Computed values

K₂LiGaF₆ (space group Fm3̄m), under 2.5 GPa by PBEsol+D3(BJ) => computed band gap 6.53 eV
CdC₂N₂S₂ (space group C2/c) by PET-OMAD-S (machine-learned potential) (remark: without LO-TO splitting) => highest Γ-point phonon frequency 2032 cm⁻¹
ordered Mg₀.₅Cd₀.₅Se (space group Amm2), +0.5% equibiaxial strain in (100) by PBEsol => atomic volume 28.3 Å^3/atom
La2Ru3CoPb4 (space group P-4m2) by HSE06 => frequency of the lowest Γ-point optical mode (negative values denote imaginary frequencies) 38.19 cm⁻¹
Ge2Te3 (space group P-31m) by TASK => density of states within about 0.2 eV of the Fermi energy 0.326 states/eV per atom
Ga6NP4As (space group P3m1) by WC => computed band gap 0.00 eV
Mg₂Cd₃AuCu₂ (space group C222) by SevenNet-l3i5 (machine-learned potential) => frequency of the lowest Γ-point optical mode (negative values denote imaginary frequencies) 25.93 cm⁻¹
HfVNi4 (space group Pmmn) by PET-OMat-S (machine-learned potential) => frequency of the lowest Γ-point optical mode (negative values denote imaginary frequencies) 76.58 cm⁻¹
Al3Co (space group Immm) by MACE-MPA-0 (machine-learned potential) (remark: without LO-TO splitting) => highest Γ-point phonon frequency 363 cm⁻¹
LaZnPO (space group R3̄m) by HSE06 => computed lowest direct bandgap 1.993 eV, harmonic average of the effective mass of holes over crystal directions 0.397 m_0 [measured: LaZnPO (P4/nmm): band gap = 1.5 eV (approximate)]
Au₂Ga (space group Fm3̄m) by SCAN => E_form -0.17 eV atom⁻¹
CaAgBi (space group P63mc) by r²SCANh => computed band gap 0.38 eV